Calculated properties

crystal, symmetry, system, theory, remark, result
LiNbO3-type ZnGeO3, -, "Cu substitutional on Zn, 1-in-8 replacement", DFT-PBEsol, -, net spin moment of the cell 0.998 μB; largest spin moment on one atom 0.615 μB
CuAu-type InCuS2, -, "Pt substitutional on In, 1-in-8 replacement", DFT-PBEsol, doubtful, net spin moment of the cell 0.178 μB; largest spin moment on one atom 0.062 μB
PNF2, Cmc21, "Mo substituting for P, 1 in 8", rVV10, -, net spin moment of the cell 1 μB; largest spin moment on one atom 0.522 μB
Al2Fe3Si3, P-1, "W substitutional on Fe (8-fold site), 1-in-12 replacement", DFT (r2SCAN), "doubtful: the moment doesn't fit the electron count, so bands are partly filled on this k-mesh", net spin moment of the cell 1.853 μB; largest spin moment on one atom 1.161 μB
FeSi-type RuSi, -, "Co substitutional on Ru, 1-in-16 replacement", BLYP, -, net spin moment of the cell 1 μB; largest spin moment on one atom 0.572 μB
epsilon-Al8Fe5, -, "Mn substitutional on Al (12-fold site), 1-in-16 replacement", HSE12, doubtful, net spin moment of the cell 24.32 μB
FeSi-type CoSi, -, "Cd substitutional on Si, 1-in-16 replacement", GAM, "doubtful: the moment doesn't fit the electron count, so bands are partly filled on this k-mesh", net spin moment of the cell 0.602 μB; largest spin moment on one atom 0.089 μB
HgZn4S5, I-4, "neutral H interstitial, 30-atom cell", WC, -, net spin moment of the cell 0.926 μB; largest spin moment on one atom 0.244 μB
6H-Ta2Ba4O9, P63/m, "Lu substitutional on Ba (site 3 of 3), 1-in-8 replacement", DFT-PBEsol, -, net spin moment of the cell 1 μB; largest spin moment on one atom 0.203 μB
hexagonal GaInO3, -, "As substitutional on O (4-fold site), 1-in-18 replacement", v2-sregTM, -, net spin moment of the cell 1.001 μB; largest spin moment on one atom 0.310 μB
PuI3, Cmcm, "neutral Pu monovacancy, cell size N_atoms = 24", rVV10, -, net spin moment of the cell 22.21 μB; largest spin moment on one atom 4.838 μB
chalcopyrite CuBS2, -, "Au substitutional on B, 1-in-8 replacement", hybrid DFT (HSE06), doubtful, net spin moment of the cell 0.001 μB
Ag4TeO4S, P213, "Mo substitutional on Ag (3-fold site), 1-in-16 replacement", DFT-PBEsol, "doubtful: the moment doesn't fit the electron count, so bands are partly filled on this k-mesh", net spin moment of the cell 3.248 μB; largest spin moment on one atom 1.927 μB
NiInO3, R3c, "Sn substitutional on Ni, 1-in-8 replacement", mBEEF, doubtful, net spin moment of the cell 8 μB
ZnCaRb2F6, Fm-3m, "neutral F monovacancy, cell size N_atoms = 40", DFT-PBEsol, -, net spin moment of the cell 1 μB; largest spin moment on one atom 0.113 μB
MnFr3O4, Imm2, "N substitutional on O (6-fold site), 1-in-16 replacement", r2SCAN+rVV10, -, net spin moment of the cell 7 μB; largest spin moment on one atom 1.555 μB
SnSr2O4, P42/ncm, "Fe substitutional on Sn, 1-in-4 replacement", TASK, -, net spin moment of the cell 4 μB; largest spin moment on one atom 3.607 μB
CaNa2GeCl6, R3, "Se substitutional on Cl (site 1 of 2), 1-in-24 replacement", DFT-PBEsol, -, net spin moment of the cell 1 μB; largest spin moment on one atom 0.234 μB
CdFrCl3, P63/mmc, "Te substitutional on Cl, 1-in-18 replacement", mBJ, -, net spin moment of the cell 1 μB; largest spin moment on one atom 0.511 μB
MnAg2GeTe4, I-42m, "neutral interstitial Mn, cell size N_atoms = 32", hybrid DFT (HSE06), -, net spin moment of the cell 24 μB; largest spin moment on one atom 4.512 μB
SrPbTi2O6, C2/m, "neutral Ti-on-Sr antisite, 40-atom cell", r2SCAN+rVV10, "doubtful: the moment doesn't fit the electron count, so bands are partly filled on this k-mesh", net spin moment of the cell 1.831 μB; largest spin moment on one atom 0.458 μB
ZrS2Br2, -, "Sb substitutional on S (site 1 of 2) in a sheet, 25% Sb doping", DFT (r2SCAN), -, net spin moment of the cell 1 μB; largest spin moment on one atom 0.175 μB
chalcopyrite InAgTe2, -, "Fe substitutional on In, 1-in-10 replacement", hybrid DFT (HSE06), -, net spin moment of the cell 5 μB; largest spin moment on one atom 3.850 μB
Ga4CaO7, C2/c, "P substitutional on O (site 1 of 4), 1-in-14 replacement", DFT (r2SCAN), "doubtful: the k-mesh, or the interpolation on it, may be too coarse", net spin moment of the cell 0.500 μB; largest spin moment on one atom 0.199 μB
RuAgKCl6, P312, "neutral He in an interstitial position, cell size N_atoms = 27", DFT-PBEsol, -, net spin moment of the cell 6 μB; largest spin moment on one atom 1.118 μB
Bi4SnS7, P-3m1, "As substitutional on S (site 2 of 4), 1-in-21 replacement", DFT (LDA), "doubtful: the moment doesn't fit the electron count, so bands are partly filled on this k-mesh", net spin moment of the cell 0.744 μB; largest spin moment on one atom 0.150 μB
PtS, P42/mmc, "Ge substitutional on S, 1-in-16 replacement", vdW-DF, "doubtful: the moment doesn't fit the electron count, so bands are partly filled on this k-mesh", net spin moment of the cell 0.949 μB; largest spin moment on one atom 0.136 μB
X1-Lu2SiO5, -, "Cu substitutional on Si, 1-in-4 replacement", PBEsol+U, -, net spin moment of the cell 2.999 μB; largest spin moment on one atom 0.946 μB
ordered W0.75Mo0.25SSe0.5Te0.5, P3m1, "Cl substitutional on S (site 4 of 4), 1-in-16 replacement", DFT-PBEsol, doubtful, net spin moment of the cell 0.000 μB; largest spin moment on one atom 0.000 μB
Zr4Sr4O11, P1, "neutral Sr monovacancy (site 1 of 4), cell size N_atoms = 38", DFT-PBEsol, -, net spin moment of the cell 2 μB; largest spin moment on one atom 0.057 μB
Ba2CN2BrI, Cm, "S substitutional on N (site 1 of 2), 1-in-8 replacement", DFT-PBEsol, -, net spin moment of the cell 1 μB; largest spin moment on one atom 0.099 μB
LiTiNO, Pmmn, "neutral O vacancy, 32-atom cell", MS-PBEl, "doubtful: the moment doesn't fit the electron count, so bands are partly filled on this k-mesh", net spin moment of the cell 0.756 μB; largest spin moment on one atom 0.084 μB